Simulation summary

At the r2SCAN+SOC level, Rh₂CuPb in Fm3̄m shows a DOS near EF (about ±0.2 eV) of 0.384 states/eV per atom and an avg. Fermi velocity vF of 5.182 10⁵ m/s.